DFT results

adsorbed HCO on Ru(101̄5) bearing 1.2 preadsorbed 2,4-dimethylpentadienyl (dmpd) groups per nm² (1.69 nm² cell, dmpd: 2,4-dimethylpentadienyl) was studied in rev-vdW-DF2, where its minimum bond length from adsorbed-species carbon to surface ruthenium equals 2.08 Å, its minimum bond length from adsorbed-species hydrogen to surface ruthenium equals 1.87 Å, its minimum bond length from adsorbed-species oxygen to surface ruthenium equals 2.15 Å, its adsorbate C–H bond length equals 1.21 Å and its adsorbate C–O bond length equals 1.37 Å.